DFT results

Sn₃PbGe₄Si₄ (Cm), +0.5% uniaxial strain along [010]
functional: revTPSS
density of states within about 0.4 eV of the Fermi level: 0.062 states/eV per atom

TaW₂N₃ (P6̄m2), +2% uniaxial strain along [0001]
functional: PBE
density of states within about 0.4 eV of the Fermi level: 0.391 states/eV per atom

Al₅BN₃P₃ (Cm), at 3 GPa
functional: PBEsol
density of states within about 0.4 eV of the Fermi level: 0.077 states/eV per atom

Re₂S₃Se (P3̄m1)
functional: r²SCAN+D3(BJ)
density of states within about 0.4 eV of the Fermi level: 0.809 states/eV per atom

Cu₂SSe (P3m1), at 10 GPa
functional: PBE
density of states within about 0.4 eV of the Fermi level: 0.306 states/eV per atom

MoCoSiGe (Pmm2), on the lattice of MoRuSiGe
functional: PBE
density of states within about 0.4 eV of the Fermi level: 0.791 states/eV per atom
spin polarisation near the Fermi level: -3.21 %
largest spin moment on one atom: 0.383 μB

Ag₁₁CuSn₄ (Amm2), +0.8% biaxial strain in the (001) plane
functional: PBEsol
density of states within about 0.4 eV of the Fermi level: 0.262 states/eV per atom
energy relative to the unstrained cell: 0.855 meV/atom
mean in-plane stress, positive in tension: 0.783 GPa

Hf2Zr3MoN6 (Cm), -2.25% biaxial strain in the (100) plane
functional: PBEsol
density of states within about 0.4 eV of the Fermi level: 0.349 states/eV per atom